First-principles data

Sn_1 on monolayer WS₂ | rev-vdW-DF2 (remark: the same calculation in r2SCAN+rVV10 missed its lab check on barriers) | lowest hopping diffusion barrier: 0.282 eV
fluorinated hexagonal (wurtzite) ZnO(101̄0) with a surface F density of 11.9 nm⁻², surface Zn atom (bonded to 3 O and 2 F; 1.4 Å below the adsorbate-free surface's top heavy atom) beside intact adsorbed iPrOH, adsorption density 0.75 nm⁻² | r2SCAN on r2SCAN+rVV10 geometries (remark: the surface is metastable, as it has a lower form; a bond of the surface opens) | ground-state QTAIM charge of Zn: 1.40 e | Bader charge on Zn in the core-hole state, including the charge of the hole: 1.99 e